Calculated properties

WMo₃SSe₇ (Pm) | rev-vdW-DF2 | formation energy from the elements: -0.7 eV atom⁻¹
paraelectric LiNbO3 (R-3c) | HSE06 | formation energy from the elements: -2.7 eV atom⁻¹; vs observed: LiNbO3 (hexagonal, R3c): formation enthalpy -1365.2 kJ/mol, or -2.8299 eV/atom (298 K)